DFT results

At the GGA-PBEsol level, the Pt(Ni) defect (site 1 of 3) in Mg3Ni5O8 (R-3m, No. 166) (1 in 10) (remark: not the ground state; doubtful: the moment doesn't fit the electron count, so bands are partly filled on this k-mesh) shows an electronic density of states near the Fermi level (within about 0.4 eV) of 0.191 states/eV per atom, a spin polarization ratio near the Fermi energy of -51.50 %, a net spin magnetic moment per cell of 12.91 μ_B and a maximum atom-resolved spin moment of 1.556 μ_B.

At the GGA-PBEsol level, ordered BeSn0.5Si0.5Sb1.5As0.5 (P1, No. 1) shows a K_0 of 60 GPa.

At the r²SCAN level, the neutral V(Ba) defect in Ba2PdCu3Sb4 (P-4m2, No. 115) (30-atom cell) shows an electronic density of states near the Fermi level (within about 0.4 eV) of 0.428 states/eV per atom.

According to HSE06, RaN2 (0 1 0) (C2/c, No. 15) (4.5 Å film) has an electronic density of states near the Fermi level (within about 0.2 eV) of 0.354 states/eV per atom.

At the HSE06 level, Pb substituting for Ag in AgAl6 (R-3m) (1 in 4) shows a substitution energy of 1.43 eV.

According to HSE06, the Co(Si) defect (site 7 of 8) in ordered Si0.5Ge0.3125Sn0.1875 (Cm, No. 8) (1 in 16) has an electronic density of states near the Fermi level (within about 0.4 eV) of 0.075 states/eV per atom.

According to MGGAC, a neutral Te-on-Zn antisite (next to 2 Se and 2 Te) in Zn4SSeTe2 (Pmm2) (32-atom cell) has a calculated maximum gap around the Fermi energy of 0.523 eV and a calculated gap between the highest occupied and lowest unoccupied levels of 0.523 eV.

At the HSE06 level, the neutral Te(Pd) defect (site 1 of 5) in CrPd14Te (P4/mmm, No. 123) (32-atom cell) shows an electronic density of states near the Fermi level (within about 0.4 eV) of 0.692 states/eV per atom, a spin polarization ratio near the Fermi energy of 21.95 % and a maximum atom-resolved spin moment of 3.641 μ_B.